Calculated properties

amorphous SiO2 bearing 4.1 OH groups per square nanometer, O atom (in a molecule with no bond to the surface; bonded to C and Si; accepting an H bond from O; one of 2 alike) of intact adsorbed SiPh(OMe)3, areal coverage of 0.69 per square nanometer | r²SCAN ΔSCF on r²SCAN+rVV10 geometries (remark: its lab check passed, but had no case like this; one small patch, and a learned potential made the glass; the surface is metastable, as it has a lower form) | EB(O 1s) (adsorbate-free surface E_vac = 0, calibrated to one experimental line) 538.22 eV | ΔBE(O 1s) vs. the substrate peak 0.02 eV | O 1s initial-state shift vs. the substrate line 0.04 eV | relaxation contribution to the O 1s chemical shift with respect to the substrate peak -0.02 eV